Mg2C3 (Pnnm): calculated and measured properties

### Density
| source | value | notes |
|---|---|---|
| expt. | 2.21 g/cm³ | X-ray density |
| expt. | 2.204 g/cm³ | X-ray |
| r2SCANh | 2.25 g/cm³ | calculated |
| hybrid DFT (HSE06) | 2.243 g/cm³ | calculated |
| r2SCAN+rVV10 | 2.26 g/cm³ | calculated |
| DFT (r2SCAN) | 2.24 g/cm³ | calculated |
| HSEsol | 2.28 g/cm³ | calculated |

### Formation energy
| source | value | notes |
|---|---|---|
| expt. | 80 kJ/mol, or 0.166 eV/atom | formation enthalpy, 298 K |
| expt. | 79.5 kJ/mol, or 0.165 eV/atom | formation enthalpy, 298 K |
| MACE-MPA-0 (machine-learned potential) | 0.133 eV/atom | calculated |
| vdW-DF3-opt1 | 0.091 eV/atom | calculated |
| PET-MAD-S 1.6 (machine-learned potential) | -0.008 eV/atom | calculated |
| r2SCANh | 0.067 eV/atom | calculated |
| PET-OMAD-S (machine-learned potential) | 0.176 eV/atom | calculated |
| hybrid DFT (HSE06) | 0.125 eV/atom | calculated |
| PET-OMat-S (machine-learned potential) | 0.101 eV/atom | calculated |
| MS-PBEl | 0.116 eV/atom | calculated |
| DFT (r2SCAN) | 0.059 eV/atom | calculated |
| DFT (LDA) | 0.275 eV/atom | calculated |
| DFT-PBEsol | 0.177 eV/atom | calculated |
| optB88-vdW | -0.031 eV/atom | calculated |
| rMS-RPBEl | 0.117 eV/atom | calculated |
| r2SCAN+rVV10 | 0.061 eV/atom | calculated |